First-principles data

Crystal  Symmetry  System  Method  Result
Sn8(CNTe)(SCN)7F8  Cm  -  HSE06+D3  mean atomic volume 19.8 Å³ per atom
SrAl2SiO3N2  P2_12_12_1  -  DFT-r2SCAN  ε∞ (r2SCAN) 3.28
Ti2CdC MAX phase  -  -  DFT-r2SCAN  volumetric mass density 6.13 g/cm^3; energy relative to competing phases 14 meV per atom; E_coh 5.14 eV per atom; density of states at the Fermi level 0.46 per eV per atom
Y6C2N  C2/m  -  DFT-r2SCAN  modulus of rigidity 31 GPa; elastic modulus 82 GPa
Pd4AuIn  C2/m  -  r²SCAN+rVV10  total magnetic moment per atom 0.00 μB per atom
Na3OsO4(OH)2  P2_1/m  -  DFT-r2SCAN  modulus of rigidity 19 GPa; elastic modulus 50 GPa
Hf3Ta2Ge3  P6_3/mcm  -  DFT-r2SCAN  bulk modulus 163 GPa
Lu15ScO16Se8  Cm  (010) surface  DFT-r2SCAN  E_surf 1.05 J m-2